polar orthorhombic (Pca21) HfO2 with In on 6.25% of the cation sites and compensating vacancies on 1.56% of the O sites, in-plane lattice fixed to the polar phase's (111) plane at 0% biaxial strain, most stable orientation of this phase, one Hf30In2O63 special quasirandom structure by r²SCAN+rVV10 (remark: not checked against measurements) => pseudocubic lattice parameter, shortest axis 5.028 Å, second-longest pseudocubic lattice parameter 5.059 Å, length of the longest pseudocubic cell edge 5.239 Å
polar orthorhombic (Pca21) Hf0.5Zr0.5O2 with Sr on 3.12% of the cation sites and compensating vacancies on 1.56% of the O sites, in-plane lattice fixed to the polar phase's (001) plane at -2% biaxial strain, most stable orientation of this phase, one Zr16Hf15SrO63 special quasirandom structure by LDA (remark: not checked against measurements) => pseudocubic lattice parameter, shortest axis 4.903 Å, second-longest pseudocubic lattice parameter 5.103 Å, length of the longest pseudocubic cell edge 5.229 Å
Hf0.5Zr0.5O2, polar orthorhombic phase (Pca21), in-plane lattice fixed to the polar phase's (011) plane at -3% biaxial strain, most stable orientation of this phase, one Hf16Zr16O64 special quasirandom structure by r²SCAN+rVV10 (remark: not checked against measurements) => pseudocubic lattice parameter, shortest axis 5.054 Å, second-longest pseudocubic lattice parameter 5.054 Å, length of the longest pseudocubic cell edge 5.093 Å
polar orthorhombic (Pca21) Hf0.5Zr0.5O2 with Er on 6.25% of the cation sites and compensating vacancies on 1.56% of the O sites, clamped to the polar phase's (111) plane at 0% biaxial strain, in its own lowest orientation, one quasi-random Hf15Zr15Er2O63 cell by r2SCAN (remark: not checked against measurements) => pseudocubic lattice parameter, shortest axis 5.068 Å, second-longest pseudocubic lattice parameter 5.111 Å, length of the longest pseudocubic cell edge 5.271 Å
Hf0.5Zr0.5O2 in the monoclinic P21/c phase, anion-doped with Se on 1.56% of anion sites, fully relaxed, single Hf16Zr16O63Se SQS by r²SCAN+rVV10 (remark: not checked against measurements) => pseudocubic lattice parameter, shortest axis 5.122 Å, second-longest pseudocubic lattice parameter 5.246 Å, length of the longest pseudocubic cell edge 5.247 Å
calcium and niobium co-doped tetragonal-phase ZrO2 (P42/nmc), at 6.25% and 12.5% of cation sites, respectively, fully relaxed, single Zr26Nb4Ca2O64 SQS by LDA (remark: not checked against measurements) => pseudocubic lattice parameter, shortest axis 5.032 Å, second-longest pseudocubic lattice parameter 5.043 Å, length of the longest pseudocubic cell edge 5.105 Å
antipolar orthorhombic (Pbca) ZrO2 co-doped with 6.25 cat.% Ga and 6.25 cat.% V, fully relaxed, single Zr28Ga2V2O64 SQS by PBEsol (remark: not checked against measurements) => pseudocubic lattice parameter, shortest axis 4.981 Å, second-longest pseudocubic lattice parameter 5.047 Å, length of the longest pseudocubic cell edge 5.207 Å
monoclinic (P21/c) HfO2 with Sr on 3.12% of the cation sites and Mo on 3.12% of the cation sites, stress-free, one quasi-random Hf30SrMoO64 cell by LDA (remark: not checked against measurements) => pseudocubic lattice parameter, shortest axis 5.060 Å, second-longest pseudocubic lattice parameter 5.155 Å, length of the longest pseudocubic cell edge 5.209 Å
antipolar orthorhombic (Pbca) HfO2 with Al on 12.5% of the cation sites and Mo on 6.25% of the cation sites, stress-free, one quasi-random Hf26Al4Mo2O64 cell by PBEsol (remark: not checked against measurements) => pseudocubic lattice parameter, shortest axis 4.949 Å, second-longest pseudocubic lattice parameter 5.003 Å, length of the longest pseudocubic cell edge 5.171 Å
P42/nmc HfO2 with S replacing 6.25% of the anions, Hf32O60S4 periodic cell, no epitaxial constraint, relaxed lattice by LDA (remark: not checked against measurements; the tetragonal cell is distorted, and is tetragonal only on average) => pseudocubic lattice parameter, shortest axis 5.092 Å, second-longest pseudocubic lattice parameter 5.100 Å, length of the longest pseudocubic cell edge 5.213 Å
O-deficient, Tm-doped monoclinic HfO2 (P21/c), 6.25% of cation sites holding Tm and 1.56% of O sites empty for charge neutrality, fully relaxed, single Hf30Tm2O63 SQS by r²SCAN+rVV10 (remark: not checked against measurements) => pseudocubic lattice parameter, shortest axis 5.109 Å, second-longest pseudocubic lattice parameter 5.196 Å, length of the longest pseudocubic cell edge 5.274 Å
tetragonal P42/nmc ZrO2 with La substituting 3.12% of the cation sites and H substituting 1.56% of the anion sites, fully relaxed, single Zr31LaO63H SQS by PBEsol (remark: not checked against measurements) => pseudocubic lattice parameter, shortest axis 5.086 Å, second-longest pseudocubic lattice parameter 5.086 Å, length of the longest pseudocubic cell edge 5.194 Å
Hf0.5Zr0.5O2:Ta,N (P21/c monoclinic) with 12.5% cation-site Ta and 6.25% anion-site N, fully relaxed, single Hf14Zr14Ta4O60N4 SQS by HSE06 (remark: not checked against measurements) => pseudocubic lattice parameter, shortest axis 5.118 Å, second-longest pseudocubic lattice parameter 5.162 Å, length of the longest pseudocubic cell edge 5.302 Å
HfO2 in the monoclinic P21/c phase, anion-doped with Se on 1.56% of anion sites, Hf32O63Se periodic cell, no epitaxial constraint, relaxed lattice by HSE06 (remark: not checked against measurements) => pseudocubic lattice parameter, shortest axis 5.140 Å, second-longest pseudocubic lattice parameter 5.219 Å, length of the longest pseudocubic cell edge 5.275 Å
monoclinic (P21/c) ZrO2 with Zn on 6.25% of the cation sites and W on 6.25% of the cation sites, stress-free, one quasi-random Zr28Zn2W2O64 cell by LDA (remark: not checked against measurements) => pseudocubic lattice parameter, shortest axis 5.067 Å, second-longest pseudocubic lattice parameter 5.160 Å, length of the longest pseudocubic cell edge 5.219 Å
non-polar orthorhombic (Pbcn) HfO2 with Sn on 6.25% of the cation sites, clamped to the polar phase's (001) plane at +2% biaxial strain, in its own lowest orientation, one quasi-random Hf30Sn2O64 cell by r2SCAN (remark: not checked against measurements) => pseudocubic lattice parameter, shortest axis 5.128 Å, second-longest pseudocubic lattice parameter 5.360 Å, length of the longest pseudocubic cell edge 5.538 Å
antipolar orthorhombic (Pbca) Hf0.5Zr0.5O2 co-doped with 12.5 cat.% Sc and 6.25 cat.% W, fully relaxed, single Hf13Zr13Sc4W2O64 SQS by LDA (remark: not checked against measurements) => pseudocubic lattice parameter, shortest axis 4.949 Å, second-longest pseudocubic lattice parameter 5.001 Å, length of the longest pseudocubic cell edge 5.174 Å
tetragonal P42/nmc ZrO2 with Sc substituting 12.5% of the cation sites and charge-compensating vacancies on 3.12% of the O sites, in-plane lattice fixed to the polar phase's (111) plane at 0% biaxial strain, most stable orientation of this phase, one Zr28Sc4O62 special quasirandom structure by PBEsol (remark: not checked against measurements) => pseudocubic lattice parameter, shortest axis 5.065 Å, second-longest pseudocubic lattice parameter 5.068 Å, length of the longest pseudocubic cell edge 5.148 Å
antipolar orthorhombic (Pbca) Hf0.75Zr0.25O2 with La on 6.25% of the cation sites and compensating vacancies on 1.56% of the O sites, stress-free, one quasi-random Hf23Zr7La2O63 cell by PBEsol (remark: not checked against measurements) => pseudocubic lattice parameter, shortest axis 5.027 Å, second-longest pseudocubic lattice parameter 5.096 Å, length of the longest pseudocubic cell edge 5.254 Å